Simulation summary

r²SCAN predicts that a Zn atom (bonded to 4 O; 3.63 Å from the defect) at an O vacancy with one H 3.5 Å away (charge -1; as H on metal; the missing O was bonded to 2 Ga and 1 Zn; the metals nearest to the vacant site are Ga at 1.3 Å, Ga at 1.8 Å, Zn at 2.1 Å, Ga at 3.2 Å and Ga at 3.5 Å) in amorphous Ga-Zn oxide (Ga:Zn = 2:1) (remark: not checked against measurements; a learned potential made the glass; metals trap two of the electrons; without the cell's charged background, about 0.2 eV higher per unit of positive charge; with the core hole its sign may differ) has an initial-state Zn 1s binding-energy shift (relative to its element's mean in the defect-free film) of 0.54 eV and an initial-state Zn 1s binding-energy shift (relative to the same atom without the defect) of 0.00 eV.
r²SCAN predicts that a Zn atom (bonded to 4 O; 3.71 Å from the defect) at an O vacancy holding one H (charge -1; as H on metal; the missing O was bonded to 2 Ga and 1 Zn; nearest metals Ga at 1.4 Å, Ga at 1.6 Å, Zn at 1.7 Å, Zn at 3.2 Å and Zn at 3.3 Å) in amorphous Ga-Zn oxide (Ga:Zn = 1:5) (remark: not checked against measurements; a learned potential made the glass; it may ionize in a larger cell; metals trap two of the electrons, and in HSE06 such forms are almost never as stable as charge +1; without the cell's charged background, about 0.2 eV higher per unit of positive charge; with the core hole its sign may differ) has an initial-state Zn 1s binding-energy shift (relative to its element's mean in the defect-free film) of -0.33 eV and an initial-state Zn 1s binding-energy shift (relative to the same atom without the defect) of -0.08 eV.